Computed values

compound; space group; method; enthalpy of formation [eV per atom]
Lu1 Ni2 O4; #227; r²SCAN; -2.0